With HSE06-D3(BJ)//r²SCAN+rVV10, we obtain for the reaction O-Ni(acac)* + H2S → O-Ni(SH)* + Hacac (co-reactant's ligand exchange; following O-H* + Ni(acac)2 → O-Ni(acac)* + Hacac; the grafted Ni is bonded to one O and one OH of the surface) on α-cristobalite SiO2(101) with 4.9 single silanols per nm² (1.63 nm² cell) (remark: r2SCAN+rVV10 missed its lab check on barriers) an activation energy from the adsorbed state of 0.40 eV, an apparent activation energy (TS relative to the separated reactants) of -0.13 eV, a reverse barrier height with respect to the products in their adsorbed state of 0.16 eV and an overall kinetic barrier for reaction and desorption (largest cumulative climb between any state and a later one) of 1.33 eV. Calculations on a recoiling O atom in InGaZnO4 (layered, Ga/Zn-ordered structure, axes b < a < c, bonded to 1 Ga and 3 In, 182-atom cell at 0 K, kicked about 3° off [-100], 28° from pointing at a bonded neighbour, on a line that passes 1.1 Å from the In atom 2.0 Å ahead, one trajectory after a recoil of 22.6 eV) with r2SCAN (remark: not checked against measurements; may be off, as a trajectory didn't conserve energy well; may depend on the k-points and the cell's size) yield a trajectory's peak potential energy above that of the defect-free crystal of 16.02 eV. Calculations on the reaction Al(CH3)3I* + Cu* → Al(CH3)2I* + Cu(CH3)* on Cu(111) with harmonic transition-state theory on r²SCAN+rVV10//rev-vdW-DF2 (remark: the same calculation in rev-vdW-DF2 missed its lab check on barriers; the path may rise further; only an estimate, as no saddle converged) yield a log10(k_rev/s⁻¹) at 300 °C, per site at unit coverages of 2.7. With r²SCAN ΔSCF, we obtain for an O atom (of a hydroxyl; neighbours Zn at 2.06 Å (which has 4 O), Zn at 2.07 Å (4 O), In at 2.18 Å (6 O); H at 0.979 Å; 0.98 Å from the defect) at interstitial H (charge +1; as a hydroxyl; nearest metals Zn at 2.3 Å, Zn at 2.5 Å, Zn at 2.5 Å, Zn at 2.5 Å and In at 2.6 Å) in In-Zn-O in the amorphous phase (In:Zn at. ratio 1:3) (remark: a learned potential made the glass; without the cell's charged background, about 0.2 eV higher per unit of positive charge) an O 1s core-level binding energy shift relative to the O average in the defect-free film of 1.96 eV. With ωB97X-D3(BJ), we obtain for the gas-phase protolysis BCl(CH3)2 + HCl → BCl2CH3 + CH4 a reaction entropy ΔS_r (298 K, 1 bar) of -12.6 J/(mol K) and a vibrational zero-point term in Δ_rH of 7.1 kJ mol⁻¹. Calculations on Se_O in cubic perovskite strontium titanium trioxide with r²SCAN with HSE06 band edges (remark: a further charge may be stable) yield a maximum stable charge state of 4 e and a lowest stable charge state q of 0.00 e. With r²SCAN ΔSCF on r²SCAN+rVV10 geometries, we obtain for a C atom (in C4F5; bonded to 2 F and C) of reacted hexafluorobutadiene (split into F (on Hf) and C4F5 (on O)) on hydroxylated m-HfO2(-111) surface with terminal OH, bridging OH and H2O coverages of 2.3, 2.3 and 2.3 nm⁻² (adsorbed at an areal density of 0.76/nm²) (remark: not checked against measurements; other products may be lower) a C 1s chemical shift in the initial-state approximation, referenced to carbon bonded to 2 F and one C in the free C4F6 molecule of -0.94 eV. Calculations on an O vacancy holding one H (charge 0; as H on metal; the missing O was bonded to 1 In, 1 Ga and 1 Zn; nearest metals In at 1.9 Å, Ga at 1.9 Å, Zn at 2.3 Å, Ga at 3.5 Å and Ga at 3.7 Å) in a-In–Ga–Zn–O with cation ratio In:Ga:Zn = 1:4:1 with HSE06 on r²SCAN geometries (remark: not checked against measurements; a learned potential made the glass; it may ionize in a larger cell; this form is never the stable one in HSE06) yield a standard deviation of the full EPR spectrum due to In, Ga and H hyperfine splittings of 668.0 mT, a standard deviation σ of the entire In, Ga and H hyperfine pattern in ESR after removing the nucleus with the largest contribution of 94.0 mT and a participation ratio P of the spin distribution (~170-atom cell, whole cell = 1) of 0.040. Calculations on Cl diffusion along the Σ7 (321)[-111] symmetric tilt grain boundary in bcc Mo with PBEsol (remark: the same calculation in r2SCAN missed its lab check) yield an Arrhenius activation energy for diffusion along [-111], including any point-defect formation term of 0.63 eV, an Arrhenius activation energy for diffusion along [1-45], including any point-defect formation term of 3.12 eV, an activation energy difference relative to bulk diffusion, along the easiest direction of -2.54 eV and an activation energy in the easiest direction minus the bulk value, plus the segregation energy of -4.49 eV. Calculations on Mn_B in c-boron nitride (total spin moment of 4 μB in the 0 charge state and 5 μB in the -1 charge state) with r2SCAN (remark: such values missed their lab check) yield an E_rel (q = 0, from the q = -1 geometry) of 0.50 eV, a mean number of phonons emitted (Huang–Rhys factor) on relaxing in charge state 0 from the charge -1 geometry of 4.9, an effective mode energy in charge state 0, one-dimensional 0/-1 configuration coordinate of 89 meV, an E_rel (q = -1, from the q = 0 geometry) of 0.54 eV, a mean number of phonons emitted (Huang–Rhys factor) on relaxing in charge state -1 from the charge 0 geometry of 5.0 and an effective mode energy in charge state -1, one-dimensional 0/-1 configuration coordinate of 94 meV. With r2SCAN, we obtain for a single Co atom inserted into an amorphous SiCN:H network with 21 at.% H (charge: 0, configurational average over supercells) (remark: the glass is a bond-switching model; charge or spin leaves the guest in some cells; an electronic state is unsure) a q_Bader(Co) at the migration saddle of 0.43 e, a net spin moment at the transition state of migration of 2 μB, a nearest-neighbor distance of Co at the transition state of migration of 1.61 angstrom and a transition-state strain energy of the glass matrix for migration of 0.17 eV. With HSE06-D3(BJ)//r²SCAN+rVV10, we obtain for the reaction H2S(g) → SH* + H* (dissociative adsorption) at facing atoms of two dimer rows (bare Si and bare Si) on 2×1-reconstructed clean Si(001) (surface cell area 2.36 nm²) (remark: not checked against measurements; a state with two lone dangling bonds may have a lower, spin-polarized form) a reaction energy from separated reactants to product of -2.40 eV. Calculations on the reactant complex of the gas-phase protolysis NiCl2 + HN(CH3)2 → Ni(N(CH3)2)Cl + HCl (triplet) with PW6B95-D3(BJ)//ωB97X-D3(BJ) (remark: not checked against measurements) yield an enthalpy at 298 K with respect to the infinitely separated reactants of -136.3 kJ mol⁻¹. Calculations on the O atom (of those within 4 Å) whose 1s level changes most at an O vacancy (charge 0) in amorphous form of In2O3 with r²SCAN with half a core hole (remark: such values missed their lab check; a learned potential made the glass; most sites may ionize in a larger cell; some sites aren't minima in HSE06; some sites include a lasting rearrangement of the glass) yield a site-averaged O K-edge XANES onset energy (21 sites, 0.25 Mb cross-section criterion, 1 eV broadening, energy scale aligned with the measured ZnO peak) of 530.84 eV, a 21-site minimum of the O K-shell photoabsorption threshold E_th (0.25 Mb crossing, 1 eV smearing, calibrated to the experimental ZnO peak position) of 530.04 eV, an O K-edge onset (σ = 0.25 Mb, 1 eV broadening, calibrated to expt. ZnO peak, max. of 21 sites) of 531.29 eV, a 1σ spread in the O K-edge onset energy across 21 sites of 0.32 eV, an onset energy E_onset of the O K absorption edge at 0.25 Mb (average of the 8 sites with a first coordination shell of 3 In, 1 eV broadening, calibrated against the measured ZnO peak) of 530.74 eV and an onset energy E_onset of the O K absorption edge at 0.25 Mb (average of the 13 sites with a first coordination shell of 4 In, 1 eV broadening, calibrated against the measured ZnO peak) of 530.91 eV. With RPBE//r²SCAN+rVV10, we obtain for the reaction PH3(g) → PH2* + H* (dissociative adsorption; PH2 goes to the In atom and H to the As atom) at two bonded surface atoms (bare In and bare As) on clean (110)-oriented GaAs surface (surface cell area 1.35 nm²) (remark: not checked against measurements) a reaction energy from separated reactants to product of 0.06 eV. With r²SCAN on HSE06 geometries, we obtain for the Mg_C–O_C center in diamond (carbon) (charge +1, spin 3/2, about Cs symmetry, nucleus: Mg with 1 O at 1.72 Å and 10 C at 1.87 to 2.58 Å, part of the defect, 2.35 Å from the atom with the most spin) (remark: the ground state is unsure; the isotropic part lacks core polarization) an isotropic hyperfine constant a(²⁵Mg) of 4.75 MHz and a ²⁵Mg axial hyperfine parameter b (A∥ = a + 2b) of 1.46 MHz. With ωB97M-V/SMD//B3LYP-D4, we obtain for the aqueous cleavage of the Si-Ge bond of SiH(GeH3)(OH)-GeH3 (a cluster model of SiGe) by water (helped by H3PO4) (3 further explicit waters, etchant at 1 mol/L, direct path with no adduct) (remark: this method missed its lab check) a ΔE_elec of the reactant complex vs. separated reactants of -43.5 kJ mol⁻¹, an electronic energy of the first transition state relative to the separated reactants (Si-O forms, Si-Ge breaks and H transfer) of 34.6 kJ/mol, an electronic energy ΔE of the intermediate (scissile bond broken, incoming group attached to the center) with respect to the free reactants of 20.5 kJ mol⁻¹, an electronic energy change from the isolated reactants to transition state 2 (2 transfers of hydrogen) of 36.6 kJ mol⁻¹ and a product complex (PC) electronic energy relative to infinitely separated reactants of -113.6 kJ mol⁻¹. With HSE06, we obtain for the O_N–S_N center in 2H-aluminium nitride (charge +1, spin 1/2, about C1 symmetry, nucleus: O with 4 Al at 1.87 to 2.04 Å, part of the defect, 1.97 Å from the atom with the most spin) (remark: this charge is never the stable one) a smallest-magnitude principal value of the ¹⁷O hyperfine tensor of -173 MHz, a ¹⁷O HFC principal value A_ii (second largest in magnitude) of -174 MHz, a ¹⁷O HFC principal value A_ii (greatest in magnitude) of -206 MHz and a core contribution to the ¹⁷O Fermi contact term of 5.50 MHz. With optB88-vdW on rev-vdW-DF2 geometries, we obtain for an ordered monolayer of the amine C6H7N (R-NH2 → RNH2*, R = phenyl) on Pt(111) (clean surface) (coverage 5 molecules nm⁻², 2 per surface cell) (remark: not checked against measurements; not every molecule is bonded to the surface) a per-molecule reaction energy ΔE_r (from the uncoated surface and gaseous reactant, ΔE_r < 0 favorable) of -1.19 eV. Calculations on Pd_Si in zinc-blende Si0.5Ge0.5 (an ordered alloy, charge +1, spin 1/2, about C3v symmetry, nucleus: Si with 4 Ge at 2.39 to 2.41 Å, 6.19 Å from the atom with the most spin, mean of 3 alike) with PBEsol on HSE06 geometries (remark: sensitive to the k-mesh) yield an atomic spin population (Voronoi partitioning) of 0.032 electrons. With LAK on r²SCAN geometries, we obtain for a Zn atom (bonded to 4 O; 4.00 Å from the defect) at an O vacancy (charge +2; the missing O was bonded to 2 Ga and 1 Zn; nearest metals Ga at 1.9 Å, Zn at 2.6 Å, Ga at 2.6 Å, Ga at 3.3 Å and Zn at 3.4 Å) in a-In–Ga–Zn–O with cation ratio In:Ga:Zn = 1:3:2 (remark: such values missed their lab check; a learned potential made the glass) a QCC C_Q for Zn-67 of 28.1 MHz. With HSE06 on r²SCAN geometries, we obtain for an In atom (bonded to 6 O; 3.28 Å from the defect) at an O vacancy (charge 0; the missing O was bonded to 1 In, 1 Ga and 2 Zn; nearest metals Ga at 1.3 Å, Zn at 1.8 Å, Zn at 1.9 Å, In at 2.4 Å and In at 3.3 Å) in amorphous In-Ga-Zn oxide (In:Ga:Zn = 2:3:1) (remark: such values missed their lab check, which had only other elements; a learned potential made the glass) a ¹¹⁵In NMR quadrupolar coupling parameter C_Q of 90 MHz. Calculations on the F_C–Ga_Si center in 4H-carborundum (4H, +2 charge state, an Si site coordinated by 4 C (1.89–1.90 Å) and an C site coordinated by 4 Si (1.89 Å)) with r2SCAN yield a C Bader charge (one atom, 2.4 Å from the defect center) of -2.50 e, an average net Bader charge of 2 carbon atoms at a distance of 2.5 Å from the defect centre of -2.50 e, a Si Bader charge (one atom, 2.5 Å from the defect center) of 2.81 e, a Si Bader charge (one atom, 2.6 Å from the defect center) of 2.76 e, a Si Bader charge (one atom, 3.0 Å from the defect center) of 2.71 e and a C Bader charge (one atom, 3.1 Å from the defect center) of -2.77 e. With PBEsol ΔSCF on r²SCAN+rVV10 geometries, we obtain for a W atom (in Cl3W; bonded to 3 Cl, and to 4 Ir of the surface) of the adsorbed product of the step WCl4* → WCl3* + Cl* (earlier: WCl5 dissociates at its bond to Cl) on bare Ir(111) (coverage 0.98 per nm²) (remark: its lab check passed, but had no case like this; its calibration, in a metal, may not carry over; the product may have lower forms; less sure for a transition metal in a compound) a binding energy of the W 4f7/2 photoemission line (zero at the Fermi level, calibrated using one measured line) of 32.26 eV.